Relaxed structures from a DFT study of CH3N(CH3)CH2CHCH2 adsorbed on Ni/Si-terminated NiSi(010) (axes b < a < c)

They can include metastable forms and reference structures, such as a clean host or a free molecule. Learned potentials proposed many of the starting structures, and made any amorphous part.

A slab (C5H11NNi40Si40), relaxed in rev-vdW-DF2 with the first 32 atoms held:
97
Lattice="11.2008 0 0 -5.6004 10.3126 0 0 0 25" pbc="T T F"
Ni 1.742 0.04 6
Ni 7.342 0.04 6
Si -0.473 0.931 6
Si 5.128 0.931 6
Ni 1.058 2.618 6
Ni 6.659 2.618 6
Si 3.273 3.509 6
Si 8.873 3.509 6
Ni 1.742 5.196 6
Ni 7.343 5.196 6
Si -0.473 6.087 6
Si 5.128 6.087 6
Ni 1.058 7.774 6
Ni 6.659 7.774 6
Si -2.328 8.666 6
Si 3.273 8.666 6
Si 2.328 1.647 7.682
Si 7.928 1.647 7.682
Ni -1.058 2.538 7.682
Ni 4.542 2.538 7.682
Si 0.473 4.225 7.682
Si 6.073 4.225 7.682
Ni -1.742 5.117 7.682
Ni 3.858 5.117 7.682
Si -3.273 6.803 7.682
Si 2.328 6.803 7.682
Ni -1.058 7.695 7.682
Ni 4.542 7.695 7.682
Si 0.473 9.382 7.682
Si 6.073 9.382 7.682
Ni -1.742 10.273 7.682
Ni 3.858 10.273 7.682
Si 5.156 0.913 9.338
Si 3.225 3.512 9.311
Si 5.182 6.106 9.29
Ni 1.032 7.786 9.349
Ni 6.677 7.797 9.337
Si 3.264 8.708 9.335
Ni 1.744 0.035 9.377
Ni 7.346 0.053 9.379
Si -0.494 0.943 9.385
Ni 1.032 2.629 9.375
Ni 6.686 2.619 9.385
Si 8.891 3.506 9.373
Ni 1.711 5.216 9.365
Ni 7.373 5.205 9.351
Si -0.505 6.107 9.371
Si -2.307 8.642 9.383
Ni 4.551 2.529 10.925
Ni 3.871 5.145 10.876
Ni 4.533 7.703 10.935
Si 2.414 1.652 10.975
Si 0.417 4.259 11.042
Si 6.006 4.261 10.962
Si 2.365 6.844 10.971
Si 0.432 9.321 11.038
Si 6.05 9.367 11.021
Ni -1.726 10.24 11.019
Si 7.961 1.644 11.091
Ni -1.087 2.558 11.116
Ni -1.745 5.121 11.077
Si -3.285 6.799 11.057
Ni 3.897 10.281 11.131
Ni -1.106 7.644 11.165
Ni 1.842 5.238 12.449
Ni 7.325 0.007 12.526
Ni 1.739 0.109 12.492
Ni 1.194 2.704 12.471
Ni 6.59 2.694 12.489
Ni 7.178 5.262 12.529
Si 5.216 0.906 12.622
Si 3.342 3.541 12.624
Ni 1.089 7.75 12.562
Ni 6.587 7.799 12.567
Si -0.344 1.029 12.687
Si 8.726 3.59 12.706
Si 5.034 6.083 12.672
Si 3.222 8.567 12.667
Si -2.476 8.661 12.711
Si -0.346 5.968 12.798
H 0.409 3.095 14.383
C -1.64 3.834 14.449
C -1.117 5.298 14.455
H 8.258 1.495 14.557
N 10.386 1.398 14.69
H -1.963 5.975 14.67
C -0.552 2.87 14.905
H 3.319 10.248 15.112
H 1.202 0.938 15.18
C 9.034 1.024 15.177
H 8.72 3.767 15.163
H -0.37 5.451 15.257
H 5.671 9.872 15.273
C 0.191 0.63 15.479
H -0.356 3.004 15.988
H 8.919 1.347 16.226
H 0.037 0.829 16.552

A slab (C5H11NNi40Si40), relaxed in rev-vdW-DF2 with the first 32 atoms held:
97
Lattice="11.2008 0 0 -5.6004 10.3126 0 0 0 25" pbc="T T F"
Ni 1.742 0.04 6
Ni 7.342 0.04 6
Si -0.473 0.931 6
Si 5.128 0.931 6
Ni 1.058 2.618 6
Ni 6.659 2.618 6
Si 3.273 3.509 6
Si 8.873 3.509 6
Ni 1.742 5.196 6
Ni 7.343 5.196 6
Si -0.473 6.087 6
Si 5.128 6.087 6
Ni 1.058 7.774 6
Ni 6.659 7.774 6
Si -2.328 8.666 6
Si 3.273 8.666 6
Si 2.328 1.647 7.682
Si 7.928 1.647 7.682
Ni -1.058 2.538 7.682
Ni 4.542 2.538 7.682
Si 0.473 4.225 7.682
Si 6.073 4.225 7.682
Ni -1.742 5.117 7.682
Ni 3.858 5.117 7.682
Si -3.273 6.803 7.682
Si 2.328 6.803 7.682
Ni -1.058 7.695 7.682
Ni 4.542 7.695 7.682
Si 0.473 9.382 7.682
Si 6.073 9.382 7.682
Ni -1.742 10.273 7.682
Ni 3.858 10.273 7.682
Ni 1.758 0.044 9.349
Si -0.428 0.94 9.305
Ni 1.077 2.644 9.335
Ni 6.633 2.638 9.344
Si 8.827 3.521 9.307
Ni 1.767 5.202 9.34
Si -0.459 6.116 9.342
Si 3.247 8.667 9.339
Ni 7.318 0.059 9.396
Si 5.119 0.947 9.354
Si 3.297 3.509 9.373
Ni 7.331 5.203 9.391
Si 5.148 6.065 9.35
Ni 1.056 7.787 9.374
Ni 6.669 7.774 9.388
Si -2.328 8.657 9.359
Ni -1.072 2.562 10.902
Ni 3.864 10.306 10.924
Si 2.309 1.641 11.039
Si 7.931 1.733 11.046
Si 0.455 4.24 10.991
Ni -1.725 5.124 10.967
Si 2.381 6.759 11.021
Ni 4.554 7.672 10.992
Si 0.412 9.369 11.05
Si 6.007 9.406 10.994
Ni -1.756 10.277 11.02
Ni 4.519 2.525 11.112
Ni 3.92 5.095 11.062
Si -3.239 6.811 11.072
Ni -1.106 7.706 11.09
Si 6.143 4.091 11.157
Ni 7.422 0.06 12.421
Ni 1.601 0.118 12.531
Ni 0.964 2.656 12.542
Ni 1.093 7.775 12.512
Ni 6.693 7.882 12.539
Si 5.258 0.901 12.618
Si 3.1 3.493 12.627
Ni 1.703 5.224 12.565
Ni 7.433 5.206 12.595
Si -0.412 6.055 12.639
Si 5.322 6.095 12.6
Si 3.22 8.637 12.601
Si 10.658 0.944 12.665
Si 8.951 3.483 12.666
Si -2.384 8.818 12.796
Ni 6.806 2.588 12.868
C 4.592 0.456 14.359
C -1.421 9.284 14.439
H 3.695 1.08 14.534
H -0.531 8.638 14.532
H 4.405 3.186 14.932
N 6.296 2.218 15.004
H 6.56 0.135 15.157
C 5.733 0.853 15.295
H 5.789 4.249 15.284
H -2.07 9.086 15.309
H 8.295 1.627 15.386
C 5.359 3.257 15.476
H 7.961 3.364 15.634
C 7.561 2.35 15.764
H 5.431 0.826 16.363
H 5.162 3.14 16.559
H 7.381 2.165 16.84
